DFT results

formula  symmetry  functional  result
SrCaYRuO6  Pc  r2SCAN  hole effective mass at 11° from the c* axis 11 mₑ; m_h at 11° to [100] 19 mₑ; b-axis hole effective mass 22 mₑ
Ba2AgCuS2F2  P-4m2, No. 115  r2SCAN  V/N 20.1 Å3/atom